Crystal; System; Theory; Remark; Result
amorphous In2O3; "O atom (bonded to 4 In; 2.75 Å from the defect) at interstitial H (charge -1; as H on metal; nearest metals In at 1.9 Å, In at 2.1 Å, In at 2.9 Å, In at 3.3 Å and In at 3.4 Å)"; r²SCAN; "not checked against measurements; a learned potential made the glass; usually not the lowest form at this charge; without the cell's charged background, about 0.2 eV higher per unit of positive charge; with the core hole its sign may differ"; "initial-state contribution to the O 1s binding energy shift from the average over O atoms in the defect-free film 0.70 eV; initial-state contribution to the O 1s binding energy shift, referenced to the same atom with no defect present 0.15 eV"
initially pristine (10-10) surface of β-Si3N4 in which 2.3 nitrogen atoms per nm² have each been exchanged for 3 Br; removal of one surface atom as SiBr4(g), 1.32 nm² supercell; r2SCAN+rVV10; "not checked against measurements; a rebuilt layer, which a real surface needn't reach; an upper bound"; energy required for removal at the least strongly held site found, any ligands being taken from the surface 6.97 eV
CH2CH(ads) → CH2C(ads) + H(ads) on Al-terminated D023-ZrAl3(110); -; r2SCAN+rVV10//rev-vdW-DF2; not checked against measurements; reaction energy for separately adsorbed reactants and products 0.15 eV
bixbyite Y2O3; Zr_Y, at the Y site with 6 O neighbors (average distance 2.28 Å), spin moment 1 μB in the 0 charge state and 0 μB in the -1 charge state, with the -1 charge state in a metastable structure; DD-r2SCAN; "a lower electronic state was found; the host also self-traps holes; such values missed their lab check"; free-to-bound emission linewidth at 0 K (hole capture in charge state -1) 0.50 eV